DFT results

[HSE06 hybrid DFT] SiO2/Si(001) (model 3), Si dangling bond (backed by three Si, a centre of the Pb family) near the interface, 0.9 Å into the Si from interface 1 (remark: one site in one model; shallow levels aren't counted): q(E_F = E_VBM), Si = 0.00 e, q at E_F = E_CBM of Si = -1 e
[r2SCAN meta-GGA] H interstitial close to the Si(001)/HfO2 interface, 7.9 Å into the Si from interface 2, the lower (001) face of Si against HfO2, bonded to 2 Si at charge +1, bonded to 1 Si at charge -1 (remark: one site in one model; shallow levels aren't counted; its depth differs with its charge): q(E_F = E_VBM), Si = 1 e, q at E_F = E_CBM of Si = -1 e
[HISS] H interstitial close to the Si(001)/Si4O5N2 interface, 0.5 Å into the amorphous Si4O5N2 from interface 1, bonded to 1 Si at charge +1, bonded to 1 Si at charge -1 (remark: one site in one model; shallow levels aren't counted; includes a wider rearrangement of the stack): q(E_F = E_VBM), Si = 1 e, q at E_F = E_CBM of Si = -1 e
[r2SCAN meta-GGA] H_i near the interfaces of HfO2 with a SiO2 interlayer on Si(110), 5.2 Å into the amorphous HfO2 from interface 3, the second interface of SiO2 with HfO2, bonded to 1 O at charge +1, bonded to 2 Hf at charge -1 (remark: one site in one model; shallow levels aren't counted; its depth differs with its charge): q(E_F = E_VBM), Si = 1 e, q at E_F = E_CBM of Si = -1 e
[HISS] an N vacancy near the interface of Si3N4 on Si(001), 3.2 Å into the amorphous Si3N4 from interface 1, at a site bonded to 3 Si (remark: one site in one model; shallow levels aren't counted; the defect moves or rebonds away from this site): q(E_F = E_VBM), Si = 1 e, q at E_F = E_CBM of Si = -1 e
[TASK] Si dangling-bond defect of the Si_2O≡Si type near the interface of Al2O3 on Si(001), 0.6 Å into the Si from interface 2, the lower (001) face of Si against Al2O3 (remark: one site in one model; shallow levels aren't counted): q(E_F = E_VBM), Si = 1 e, q at E_F = E_CBM of Si = -1 e
[r2SCAN meta-GGA] H_i near the interfaces of Hf0.5Zr0.5O2 with a SiO2 interlayer on Si(001), 1.6 Å into the amorphous SiO2 from interface 1, the upper (001) face of Si against SiO2, bonded to 1 Si at charge +1, bonded to 1 Si at charge -1 (remark: one site in one model; shallow levels aren't counted; probably a metastable form; its depth differs with its charge): q(E_F = E_VBM), Si = 1 e, q at E_F = E_CBM of Si = -1 e